{"formula": "SrCoMgGa2", "sg": "P4/mmm", "xc": "TM", "formation energy per atom [eV per atom]": -0.23}
{"formula": "Cu6Ga", "sg": "R-3m", "xc": "HSE06", "remark": "doubtful: it includes the strain energy of another functional's geometry", "formation energy per atom [eV per atom]": -0.05}
{"formula": "Ni5Au2Sb", "sg": "I4/mmm", "xc": "PBEsol", "formation energy per atom [eV per atom]": -0.06}
{"formula": "MnCoHfSi2", "sg": "I-4m2", "xc": "HSE06", "remark": "doubtful: it includes the strain energy of another functional's geometry", "formation energy per atom [eV per atom]": -0.21}
{"formula": "PuPt2", "sg": "Fd-3m", "measured": "formation enthalpy = -0.656 eV/atom (298 K, Knudsen effusion mass spectrometry)", "xc": "MACE-MPA-0 (machine-learned potential)", "formation energy per atom [eV per atom]": -0.93}
{"formula": "MgCd2ZnTe4", "sg": "Pmm2", "xc": "SCAN", "remark": "doubtful: it includes the strain energy of another functional's geometry", "formation energy per atom [eV per atom]": -0.60}
{"formula": "Ca2Ti2SnO8", "sg": "C2/m", "xc": "PBEsol", "formation energy per atom [eV per atom]": -2.87}
{"formula": "TaVB4", "sg": "Pmma", "xc": "RPA@PBEsol", "remark": "doubtful: it includes the strain energy of another functional's geometry", "formation energy per atom [eV per atom]": -0.68}
{"formula": "Mg2ZnSn3O6", "sg": "Cm", "xc": "revTPSS", "remark": "doubtful: it includes the strain energy of another functional's geometry", "formation energy per atom [eV per atom]": -1.72}
{"formula": "Ba3Nb2ZrO9", "sg": "P-3m1", "xc": "MS-B86bl", "remark": "doubtful: it includes the strain energy of another functional's geometry", "formation energy per atom [eV per atom]": -2.90}
{"formula": "CO2", "sg": "Pbcn", "xc": "RPA@r2SCAN", "formation energy per atom [eV per atom]": -1.36}
{"formula": "Re2Ag", "sg": "Fmmm", "xc": "PBEsol", "formation energy per atom [eV per atom]": 0.47}